Computed values

1. a-InGaZnO4 model prepared by cooling at 3 K/ps, O atom (bonded to 1 In, 1 Ga and 1 Zn at 1.80 to 2.09 Å), quenched sample no. 2, free of defects: r2SCAN with semicore states (remark: such values missed their lab check; a learned potential made the glass) C_Q (e²qQ/h) of ¹⁷O 4.41 MHz